DFT results

formula; symmetry; case; theory; remark; result
CoNiGeSi; Pmn21; -; HSE03+SOC; doubtful; mean density of states in a window of roughly ±0.2 eV centred on EF 0.199 states/eV per atom
Sn2Au2Ca; I4/mmm, #139; -; r2SCAN+rVV10; -; mean density of states in a window of roughly ±0.2 eV centred on EF 0.316 states/eV per atom
HfScYMgO6; R3, #146; -2.4% biaxial strain in the (0001) plane; HSE06; -; computed bandgap 6.40 eV
Zn5Hg2MgTe8; P3m1, #156; -; PBEsol; -; elastic Debye temperature θD 186.5 K
half-Heusler IrZrAs; -; -; PET-OMAD-S (machine-learned potential); -; V/N 19.0 Å3/atom
La4N2S3; C2/c, #15; +3% uniaxial strain along [010]; PBEsol+D3(BJ); -; computed minimum direct band gap 1.734 eV
CdAuCsSe2; Cmme, #67; -0.75% biaxial strain in the (001) plane; PBEsol; -; low-frequency dielectric constant 11.2
V2SnSrO8; P-3m1, #164; -3% biaxial strain in the (11-20) plane; r2SCAN; -; "lowest zone-centre optic mode frequency (negative when imaginary) -57.46 1/cm; orientationally averaged electronic relative permittivity εr,∞ 3.490; n_avg (long-wavelength limit, mean over directions) 1.868"